Computed values

According to r²SCAN, an O atom (bonded to 1 In, 1 Ga and 1 Zn; 2.67 Å from the defect) at interstitial H (charge +1; as a hydroxyl; nearest metals In at 2.5 Å, Zn at 2.5 Å, In at 2.6 Å, In at 2.8 Å and In at 3.0 Å) in non-crystalline In–Ga–Zn oxide with [In]:[Ga]:[Zn] = 4:1:1 (remark: not checked against measurements; a learned potential made the glass; without the cell's charged background, about 0.2 eV higher per unit of positive charge; with the core hole its sign may differ) has an initial-state O 1s core-level binding energy shift relative to the O average in the defect-free film of -0.21 eV and a change in the atom's initial-state O 1s binding energy on introducing the defect of -0.02 eV. At the r²SCAN level, an O atom (neighbours Zn at 2.04 Å (which has 4 O), Ga at 2.07 Å (5 O), In at 2.17 Å (5 O), In at 2.24 Å (6 O)) in non-crystalline In–Ga–Zn oxide with [In]:[Ga]:[Zn] = 1:3:6 (defect-free, quenched sample 6) (remark: not checked against measurements; a learned potential made the glass) shows an initial-state O 1s core-level binding energy shift relative to the O average in the defect-free film of -0.04 eV. At the r²SCAN level, an O atom (bonded to 3 Ga; 2.85 Å from the defect) at an O vacancy holding one H (charge +1; as H on metal; the missing O was bonded to 2 Ga and 1 Zn; nearest metals Ga at 1.8 Å, Zn at 2.1 Å, Ga at 2.8 Å, Zn at 2.9 Å and Ga at 3.2 Å) in amorphous Ga-Zn-O with Ga:Zn = 1:1 (remark: not checked against measurements; a learned potential made the glass; without the cell's charged background, about 0.2 eV higher per unit of positive charge; with the core hole its sign may differ) shows an initial-state O 1s core-level binding energy shift relative to the O average in the defect-free film of 0.57 eV and a change in the atom's initial-state O 1s binding energy on introducing the defect of 0.07 eV. At the r²SCAN level, an O atom (bonded to 2 Ga and 1 Zn; 2.82 Å from the defect) at an O vacancy holding two H (charge +2; as one H on metal and a hydroxyl; the missing O was bonded to 1 Ga and 3 Zn; nearest metals Zn at 1.7 Å, Zn at 2.0 Å, Zn at 2.9 Å, Ga at 3.0 Å and Zn at 3.1 Å) in amorphous Ga-Zn-O with Ga:Zn = 1:2 (remark: not checked against measurements; a learned potential made the glass; includes a lasting rearrangement of the glass; without the cell's charged background, about 0.2 eV higher per unit of positive charge; with the core hole its sign may differ) shows an initial-state O 1s core-level binding energy shift relative to the O average in the defect-free film of -0.13 eV and a change in the atom's initial-state O 1s binding energy on introducing the defect of 0.09 eV. At the r²SCAN level, an O atom (of a hydroxyl; neighbours Zn at 2.04 Å (which has 5 O), Zn at 2.15 Å (3 O), In at 2.51 Å (6 O); H at 0.993 Å; 0.99 Å from the defect) at interstitial H (charge -1; as a hydroxyl; nearest metals Zn at 2.2 Å, Zn at 2.4 Å, Zn at 2.5 Å, In at 3.0 Å and In at 3.1 Å) in non-crystalline In–Ga–Zn oxide with [In]:[Ga]:[Zn] = 3:2:1 (remark: not checked against measurements; a learned potential made the glass; the structure isn't a minimum in HSE06; it may ionize in a larger cell; metals trap two of the electrons, and in HSE06 such forms are almost never as stable as charge +1; without the cell's charged background, about 0.2 eV higher per unit of positive charge; with the core hole its sign may differ) shows an initial-state O 1s core-level binding energy shift relative to the O average in the defect-free film of 0.33 eV and a change in the atom's initial-state O 1s binding energy on introducing the defect of 0.76 eV. At the r²SCAN level, an O atom (bonded to 2 In and 2 Zn; to 2 In and 1 Zn without the defect; 3.38 Å from the defect) at interstitial H (charge -1; as a hydroxyl; nearest metals Zn at 2.5 Å, Zn at 2.6 Å, Zn at 2.7 Å, Zn at 2.8 Å and Zn at 2.9 Å) in amorphous In-Zn-O with In:Zn = 1:2 (remark: not checked against measurements; a learned potential made the glass; it may ionize in a larger cell; metals trap two of the electrons, and in HSE06 such forms are almost never as stable as charge +1; includes a lasting rearrangement of the glass; without the cell's charged background, about 0.2 eV higher per unit of positive charge; with the core hole its sign may differ) shows an initial-state O 1s core-level binding energy shift relative to the O average in the defect-free film of 0.69 eV and a change in the atom's initial-state O 1s binding energy on introducing the defect of 0.78 eV. At the r²SCAN level, an O atom (bonded to 3 In and 1 Zn; 2.71 Å from the defect) at an O vacancy (charge +2; the missing O was bonded to 3 In and 1 Zn; nearest metals In at 2.2 Å, In at 2.4 Å, Zn at 2.7 Å, In at 2.7 Å and Zn at 2.9 Å) in amorphous In-Ga-Zn oxide (In:Ga:Zn = 3:1:1) (remark: not checked against measurements; a learned potential made the glass; without the cell's charged background, about 0.2 eV higher per unit of positive charge; with the core hole its sign may differ) shows an initial-state O 1s core-level binding energy shift relative to the O average in the defect-free film of 1.00 eV and a change in the atom's initial-state O 1s binding energy on introducing the defect of 0.47 eV. According to r²SCAN, an O atom (bonded to 1 In and 2 Ga; 3.91 Å from the defect) at interstitial H (charge +1; as a hydroxyl; nearest metals Zn at 2.3 Å, Ga at 2.6 Å, In at 2.6 Å, In at 2.7 Å and Ga at 2.9 Å) in non-crystalline In–Ga–Zn oxide with [In]:[Ga]:[Zn] = 2:3:1 (remark: not checked against measurements; a learned potential made the glass; without the cell's charged background, about 0.2 eV higher per unit of positive charge; with the core hole its sign may differ) has an initial-state O 1s core-level binding energy shift relative to the O average in the defect-free film of 0.45 eV and a change in the atom's initial-state O 1s binding energy on introducing the defect of 0.06 eV. At the r²SCAN level, an O atom (bonded to 3 In and 1 Zn; 3.05 Å from the defect) at an O vacancy holding two H (charge +2; as one H on metal and a hydroxyl; the missing O was bonded to 2 In, 1 Ga and 1 Zn; nearest metals In at 2.2 Å, Zn at 2.2 Å, In at 2.3 Å, Ga at 2.3 Å and In at 3.4 Å) in non-crystalline In–Ga–Zn oxide with [In]:[Ga]:[Zn] = 5:1:3 (remark: not checked against measurements; a learned potential made the glass; without the cell's charged background, about 0.2 eV higher per unit of positive charge; with the core hole its sign may differ) shows an initial-state O 1s core-level binding energy shift relative to the O average in the defect-free film of 0.30 eV and a change in the atom's initial-state O 1s binding energy on introducing the defect of 0.07 eV. According to r²SCAN, an O atom (bonded to 2 In and 1 Zn; 3.30 Å from the defect) at an O vacancy (charge 0; the missing O was bonded to 3 In and 1 Zn; nearest metals In at 1.6 Å, In at 2.1 Å, In at 2.4 Å, Zn at 2.7 Å and In at 3.7 Å) in amorphous In-Zn-O with In:Zn = 2:1 (remark: not checked against measurements; a learned potential made the glass; it may ionize in a larger cell; with the core hole its sign may differ) has an initial-state O 1s core-level binding energy shift relative to the O average in the defect-free film of -0.21 eV and a change in the atom's initial-state O 1s binding energy on introducing the defect of -0.23 eV. At the r²SCAN level, an O atom (of a hydroxyl; neighbours Zn at 1.99 Å (which has 4 O), Zn at 1.99 Å (4 O), Zn at 2.03 Å (4 O); H at 0.966 Å; 0.97 Å from the defect) at an O vacancy holding two H (charge +2; as one H on metal and a hydroxyl; the missing O was bonded to 2 Ga and 1 Zn; nearest metals Ga at 1.7 Å, Zn at 2.0 Å, Ga at 2.9 Å, Zn at 3.0 Å and Ga at 3.3 Å) in amorphous Ga-Zn-O with Ga:Zn = 1:5 (remark: not checked against measurements; a learned potential made the glass; without the cell's charged background, about 0.2 eV higher per unit of positive charge; with the core hole its sign may differ) shows an initial-state O 1s core-level binding energy shift relative to the O average in the defect-free film of 1.22 eV and a change in the atom's initial-state O 1s binding energy on introducing the defect of 2.08 eV. According to r²SCAN, an O atom (bonded to 1 In and 2 Ga; 3.33 Å from the defect) at interstitial H (charge -1; as H on metal; nearest metals Ga at 1.5 Å, Ga at 2.6 Å, Ga at 2.6 Å, In at 2.9 Å and Zn at 3.2 Å) in non-crystalline In–Ga–Zn oxide with [In]:[Ga]:[Zn] = 1:4:1 (remark: not checked against measurements; a learned potential made the glass; usually not the lowest form at this charge; includes a lasting rearrangement of the glass; without the cell's charged background, about 0.2 eV higher per unit of positive charge; with the core hole its sign may differ) has an initial-state O 1s core-level binding energy shift relative to the O average in the defect-free film of -0.20 eV and a change in the atom's initial-state O 1s binding energy on introducing the defect of 0.04 eV. At the r²SCAN level, an O atom (bonded to 1 Ga and 2 Zn; 3.23 Å from the defect) at an O vacancy holding one H (charge -1; as H on metal; the missing O was bonded to 1 Ga and 2 Zn; nearest metals Zn at 1.4 Å, Ga at 1.8 Å, Zn at 2.0 Å, Zn at 3.4 Å and In at 3.6 Å) in non-crystalline In–Ga–Zn oxide with [In]:[Ga]:[Zn] = 1:1:4 (remark: not checked against measurements; a learned potential made the glass; it may ionize in a larger cell; metals trap two of the electrons, and in HSE06 such forms are almost never as stable as charge +1; without the cell's charged background, about 0.2 eV higher per unit of positive charge; with the core hole its sign may differ) shows an initial-state O 1s core-level binding energy shift relative to the O average in the defect-free film of -0.51 eV and a change in the atom's initial-state O 1s binding energy on introducing the defect of -0.17 eV. At the r²SCAN level, an O atom (bonded to 2 In and 2 Zn; 3.94 Å from the defect) at an O vacancy holding two H (charge +2; as one H on metal and a hydroxyl; the missing O was bonded to 4 In; nearest metals In at 2.2 Å, In at 2.2 Å, In at 2.5 Å, Zn at 3.0 Å and In at 3.1 Å) in non-crystalline In–Ga–Zn oxide with [In]:[Ga]:[Zn] = 2:1:3 (remark: not checked against measurements; a learned potential made the glass; includes a lasting rearrangement of the glass; without the cell's charged background, about 0.2 eV higher per unit of positive charge; with the core hole its sign may differ) shows an initial-state O 1s core-level binding energy shift relative to the O average in the defect-free film of 0.15 eV and a change in the atom's initial-state O 1s binding energy on introducing the defect of 0.21 eV. According to r²SCAN, an O atom (bonded to 1 In and 2 Ga; 2.33 Å from the defect) at an O vacancy (charge +2; the missing O was bonded to 2 In and 2 Ga; nearest metals Ga at 1.7 Å, Ga at 2.2 Å, In at 2.5 Å, In at 2.9 Å and Ga at 3.1 Å) in amorphous In-Ga-O with In:Ga = 1:5 (remark: not checked against measurements; a learned potential made the glass; includes a lasting rearrangement of the glass; without the cell's charged background, about 0.2 eV higher per unit of positive charge; with the core hole its sign may differ) has an initial-state O 1s core-level binding energy shift relative to the O average in the defect-free film of 0.47 eV and a change in the atom's initial-state O 1s binding energy on introducing the defect of 0.31 eV. At the r²SCAN level, an O atom (bonded to 1 In, 2 Ga and 1 Zn; 3.60 Å from the defect) at interstitial H (charge +1; as a hydroxyl; nearest metals Ga at 2.4 Å, Zn at 2.5 Å, Ga at 3.2 Å, Ga at 3.3 Å and In at 3.4 Å) in amorphous InGaZnO4 (cooled at 270 K/ps) (remark: not checked against measurements; a learned potential made the glass; without the cell's charged background, about 0.2 eV higher per unit of positive charge; with the core hole its sign may differ) shows an initial-state O 1s core-level binding energy shift relative to the O average in the defect-free film of 0.70 eV and a change in the atom's initial-state O 1s binding energy on introducing the defect of 0.29 eV. According to r²SCAN, an O atom (bonded to 1 In and 3 Zn; 2.92 Å from the defect) at an O vacancy with one H 4.3 Å away (charge -1; as H on metal; the missing O was bonded to 2 In and 2 Zn; the metals nearest to the vacant site are In at 1.7 Å, Zn at 1.9 Å, Zn at 2.0 Å, Zn at 2.6 Å and Zn at 3.3 Å) in non-crystalline In–Ga–Zn oxide with [In]:[Ga]:[Zn] = 1:1:2 (remark: not checked against measurements; a learned potential made the glass; it may ionize in a larger cell; metals trap two of the electrons, and in HSE06 such forms are almost never as stable as charge +1; includes a lasting rearrangement of the glass; without the cell's charged background, about 0.2 eV higher per unit of positive charge; with the core hole its sign may differ) has an initial-state O 1s core-level binding energy shift relative to the O average in the defect-free film of 0.07 eV and a change in the atom's initial-state O 1s binding energy on introducing the defect of -0.01 eV. At the r²SCAN level, an O atom (bonded to 2 Ga and 1 Zn; 2.80 Å from the defect) (the lower in shift of 2 such) at interstitial H (charge -1; as H on metal; nearest metals Zn at 1.6 Å, Ga at 1.8 Å, Ga at 2.7 Å, Ga at 2.8 Å and Ga at 2.8 Å) in amorphous Ga-Zn-O with Ga:Zn = 5:1 (remark: not checked against measurements; a learned potential made the glass; usually not the lowest form at this charge; without the cell's charged background, about 0.2 eV higher per unit of positive charge; with the core hole its sign may differ) shows an initial-state O 1s core-level binding energy shift relative to the O average in the defect-free film of -0.04 eV and a change in the atom's initial-state O 1s binding energy on introducing the defect of -0.04 eV. At the r²SCAN level, an O atom (bonded to 2 In and 1 Ga; 2.39 Å from the defect) at an O vacancy holding one H (charge -1; as H on metal; the missing O was bonded to 3 In and 1 Ga; nearest metals Ga at 1.5 Å, In at 2.4 Å, In at 2.4 Å, In at 2.5 Å and Ga at 3.6 Å) in amorphous In-Ga-O with In:Ga = 1:1 (remark: not checked against measurements; a learned potential made the glass; it may ionize in a larger cell; metals trap two of the electrons, and in HSE06 such forms are almost never as stable as charge +1; without the cell's charged background, about 0.2 eV higher per unit of positive charge; with the core hole its sign may differ) shows an initial-state O 1s core-level binding energy shift relative to the O average in the defect-free film of -0.28 eV and a change in the atom's initial-state O 1s binding energy on introducing the defect of 0.08 eV. At the r²SCAN level, an O atom (bonded to 1 In and 2 Ga; 3.49 Å from the defect) at an O vacancy (charge 0; the missing O was bonded to 2 In and 2 Ga; nearest metals In at 1.8 Å, Ga at 2.1 Å, Ga at 2.1 Å, In at 2.6 Å and Ga at 3.3 Å) in amorphous In-Ga-O with In:Ga = 1:2 (remark: not checked against measurements; a learned potential made the glass; with the core hole its sign may differ) shows an initial-state O 1s core-level binding energy shift relative to the O average in the defect-free film of -0.29 eV and a change in the atom's initial-state O 1s binding energy on introducing the defect of -0.20 eV. According to r²SCAN, an O atom (bonded to 3 Ga; 2.83 Å from the defect) at an O vacancy holding two H (charge +2; as one H on metal and a hydroxyl; the missing O was bonded to 2 Ga and 1 Zn; nearest metals Ga at 1.7 Å, Zn at 2.0 Å, Ga at 2.5 Å, Zn at 2.9 Å and Ga at 3.1 Å) in amorphous Ga-Zn oxide (Ga:Zn = 2:1) (remark: not checked against measurements; a learned potential made the glass; includes a lasting rearrangement of the glass; without the cell's charged background, about 0.2 eV higher per unit of positive charge; with the core hole its sign may differ) has an initial-state O 1s core-level binding energy shift relative to the O average in the defect-free film of 0.10 eV and a change in the atom's initial-state O 1s binding energy on introducing the defect of 0.00 eV. At the r²SCAN level, an O atom (bonded to 4 Zn; 3.16 Å from the defect) at interstitial H (charge -1; as H on metal; nearest metals In at 1.8 Å, In at 2.7 Å, Zn at 2.9 Å, In at 2.9 Å and Zn at 3.5 Å) in amorphous In-Zn-O with In:Zn = 1:1 (remark: not checked against measurements; a learned potential made the glass; the structure isn't a minimum in HSE06; usually not the lowest form at this charge; without the cell's charged background, about 0.2 eV higher per unit of positive charge; with the core hole its sign may differ) shows an initial-state O 1s core-level binding energy shift relative to the O average in the defect-free film of 0.01 eV and a change in the atom's initial-state O 1s binding energy on introducing the defect of -0.04 eV. According to r²SCAN, an O atom (bonded to 3 In and 1 Zn; 3.96 Å from the defect) at interstitial H (charge -1; as a hydroxyl; nearest metals Ga at 2.7 Å, Zn at 2.7 Å, In at 2.8 Å, In at 3.0 Å and In at 3.2 Å) in non-crystalline In–Ga–Zn oxide with [In]:[Ga]:[Zn] = 10:1:1 (remark: not checked against measurements; a learned potential made the glass; it may ionize in a larger cell; metals trap two of the electrons, and in HSE06 such forms are almost never as stable as charge +1; includes a lasting rearrangement of the glass; without the cell's charged background, about 0.2 eV higher per unit of positive charge; with the core hole its sign may differ) has an initial-state O 1s core-level binding energy shift relative to the O average in the defect-free film of -0.01 eV and a change in the atom's initial-state O 1s binding energy on introducing the defect of -0.10 eV. According to r²SCAN, an O atom (bonded to 4 In; 2.84 Å from the defect) at an O vacancy (charge +2; the missing O was bonded to 3 In and 1 Ga; nearest metals Ga at 2.0 Å, In at 2.3 Å, In at 2.7 Å, In at 2.8 Å and In at 3.1 Å) in amorphous In-Ga-O with In:Ga = 3:1 (remark: not checked against measurements; a learned potential made the glass; without the cell's charged background, about 0.2 eV higher per unit of positive charge; with the core hole its sign may differ) has an initial-state O 1s core-level binding energy shift relative to the O average in the defect-free film of 0.60 eV and a change in the atom's initial-state O 1s binding energy on introducing the defect of 0.44 eV.